DFT results

We ran BEEF-vdW on tetragonal InTe [I4/mcm] (-1.6% biaxial strain in the (100) plane) and found that its elastic strain energy is 2.310 meV per atom and its average of the two in-plane principal stresses (tension taken as positive) is -0.664 GPa.
We ran r²SCAN on rhombohedral Ga4HgAs4S [R3m, No. 160] (biaxially strained by +2.4% in the (10-10) plane) and found that its elastic strain energy is 11.53 meV per atom and its average of the two in-plane principal stresses (tension taken as positive) is 3.282 GPa.
We ran PBEsol on La2TaNbO8 [C2] (-2.25% biaxial strain in the (100) plane) and found that its elastic strain energy is 9.550 meV per atom and its average of the two in-plane principal stresses (tension taken as positive) is -5.190 GPa.
We ran r²SCAN on rhombohedral Pd6Se [R-3m, No. 166] (uniaxial strain ∥ [1-100]: -2%) and found that its elastic strain energy is 0.465 meV per atom and its uniaxial stress (tension positive) is -0.695 GPa.
When scheelite-type WBaO4 (biaxially strained by +2% in the (100) plane) is calculated with SevenNet-0 (machine-learned potential), the elastic strain energy is 2.916 meV per atom and the average of the two in-plane principal stresses (tension taken as positive) is 1.336 GPa.
We ran MACE-MPA-0 (machine-learned potential) on rhombohedral Al3CrCd2O8 [R-3m, No. 166] (strained +2.25% in shear between [11-20] and [0001]) and found that its elastic strain energy is 1.035 meV per atom and its shearing stress (τ) is 1.330 GPa.
We ran PET-OMat-S (machine-learned potential) on monoclinic ordered Mg0.25Hg0.25Zn0.5Te0.25Se0.75 [Cm, No. 8] (biaxially strained by -3% in the (001) plane) and found that its elastic strain energy is 8.662 meV per atom and its average of the two in-plane principal stresses (tension taken as positive) is -1.720 GPa.
When wurtzite CdSe [P63mc, No. 186] (strained +4.5% in shear between [11-20] and [0001]) is calculated with GAM, the elastic strain energy is 2.482 meV per atom and the shearing stress (τ) is 0.550 GPa.
When a 2D sheet of ordered NbS1.5Te0.5 (uniaxially strained by +1.6% along a shortest lattice vector) is calculated with PET-OMat-S (machine-learned potential), the elastic strain energy is 1.216 meV per atom and the uniaxial stress (tension positive) is 0.709 N/m.
When monoclinic Zn4Cd2STe2Se3 [Cm, No. 8] (biaxially strained by -2% in the (001) plane) is calculated with PET-MAD-S 1.6 (machine-learned potential), the elastic strain energy is 6.935 meV per atom and the average of the two in-plane principal stresses (tension taken as positive) is -2.161 GPa.
When monoclinic MnSr2O3 [C2/c, No. 15] (biaxially strained by -1% in the (001) plane) is calculated with PET-OMat-S (machine-learned potential) (remark: not the ground state), the elastic strain energy is 1.208 meV per atom and the average of the two in-plane principal stresses (tension taken as positive) is -1.224 GPa.
When hexagonal SrNaSb [P63/mmc, No. 194] (ε = +1% along [1-100], all other strain components zero) is calculated with LDA, the elastic strain energy is 0.479 meV per atom and the uniaxial stress (tension positive) is 0.499 GPa.